{"formula": "HfZrO₄ (HZO)", "sg": "#7", "case": "N-for-O substitution, polar orthorhombic phase, alternating Hf/Zr (001) layers, charge state 0, S = 1/2, O site coordinated by 2 Hf and 1 Zr (average distance 2.11 Å), approximately C1 symmetry", "xc": "DD-PBE0 on HSE06 geometries", "remark": "this charge is never the stable one", "total net spin on hafnium atoms [electrons]": -0.01, "total net spin on nitrogen atoms [electrons]": 0.83, "total net spin on oxygen atoms [electrons]": 0.18, "total net spin on zirconium atoms [electrons]": -0.01}
{"formula": "molybdenum film strained to the in-plane lattice constant of bare cubic TaN(100)", "xc": "r2SCAN+rVV10", "remark": "this method missed its lab check on wetting; depends on the slab's thickness, as the crystal is unstable; a soft, vacancy-free slab, unlike the real crystal; the slab's layers can slide, which moves energies by 0.2 eV", "differential formation energy per atom of monolayer 1, unstrained bulk metal reference (wetting if negative) [eV]": 1.19, "surface energy change Δγ at 1 ML, with the film metal referenced to its bulk [J m-2]": 1.99, "adsorption energy per atom of the first monolayer, free-atom reference (positive = exothermic) [eV]": 4.79}
{"formula": "Sc-doped wurtzite AlN with Sc on 50% of cation sites", "case": "zero stress, one Al₂₄Sc₂₄N₄₈ SQS supercell, best unconstrained minimum-energy path found for switching 48 f.u.", "xc": "r2SCAN+rVV10", "remark": "not checked against measurements; the saddle is unconfirmed", "barrier height for polarization switching [meV per formula unit]": 12.8}
{"formula": "elementary step SiF₂N(CH₃)₂* + * → SiFN(CH₃)₂* + F* on tetragonal MoSi₂(112) with Si termination", "xc": "r2SCAN+rVV10//rev-vdW-DF2", "remark": "not checked against measurements; the surface itself rearranges", "ΔE of reaction with adsorbates at infinite separation [eV]": 0.26}
{"formula": "amorphous InGaZnO₄", "case": "Ga atom (neighbours O at 1.85, 1.93, 1.93, 1.96 and 2.09 Å; nearest metal Zn at 3.04 Å; 2.68 Å from the defect) at interstitial H (charge +1; as a hydroxyl; nearest metals In at 2.5 Å, Ga at 2.6 Å, Ga at 2.7 Å, Zn at 2.7 Å and In at 3.0 Å)", "xc": "HSE06 on r2SCAN geometries", "remark": "such values missed their lab check; a learned potential made the glass", "⁷¹Ga NMR quadrupolar coupling parameter C_Q [MHz]": 18.0, "asymmetry parameter η of the electric field gradient tensor": 0.35}
{"formula": "gaseous CHCl2Br⁺", "case": "doublet, cation of: bromodichloromethane", "xc": "ωB97X-D3(BJ)", "angle subtended at C by Br and H [°]": 108, "bond angle ∠(Cl–C–Cl) [°]": 116, "smallest Cl–C–H valence angle [°]": 111, "maximum Cl-C-H angle [°]": 114}
{"formula": "2×1-reconstructed (100) face of silicon with one hydrogen atom chemisorbed on every dimer atom", "case": "band of the symmetric C-H stretch of CH2 bonded to C and Si (mixed with the C-H stretch of CH2 bonded to two C; one mode per cell) at the reacting site after the step Si-H* + Si(nPr)(OMe)3 → Si-Si(nPr)(OMe)2* + MeOH, supercell cross-section 1.2 nm²", "xc": "DFT (PBEsol)", "remark": "not checked against measurements; the product may have lower forms; rough, from few k-points", "IIR per cell (in-plane, x + y) [km/mol]": 11}
{"formula": "amorphous In-Ga-Zn oxide (In:Ga:Zn = 2:1:1)", "xc": "DD-PBE0", "remark": "a learned potential made the glass", "optical dielectric constant": 3.75}
{"formula": "wurtzite AlN with La on 8.33% of the cation sites", "case": "(0001) film at +2% biaxial strain, one quasi-random Al44La4N48 cell", "xc": "DFT (PBEsol)", "remark": "the same calculation in r2SCAN+rVV10 missed its lab check", "electronic dielectric constant in the basal plane": 5.15, "extraordinary component of the high-frequency dielectric tensor, E ∥ c": 5.29}
{"formula": "dissociation of an isolated TeO₂(OH) molecule into TeO(OH) and O⁻ upon capture of a free electron", "xc": "CCSD(T)//ωB97X-D3(BJ)", "remark": "not checked against measurements", "thermochemical threshold at 0 K [eV]": 1.15}
{"formula": "decomposition of surface-bound O₂ to 2 surface-bound oxygen atoms on Ru(10-15) already carrying 8.9 O per nm²", "case": "cell cross-section 1.35 nm^2", "xc": "harmonic transition-state theory on RPBE//rev-vdW-DF2", "remark": "the layer rearranges into a higher form than its reference, and a lower one may exist; the search may have missed a lower arrangement of the layer", "lg(k_fwd/s⁻¹) at 200 °C": 8.8, "lg(k_fwd/s⁻¹) at 300 °C": 9.5, "lg(k_fwd/s⁻¹) at 400 °C": 10.0, "log10 of the reverse rate constant in s⁻¹ at 300 °C, per site at unit coverages": -5.7}
{"formula": "gaseous CuF2", "case": "name: copper difluoride", "xc": "PBE0-D3(BJ)//ωB97X-D3(BJ)", "remark": "not checked against measurements; a ground state's spin is unsure", "IE_ad [eV]": 12.77}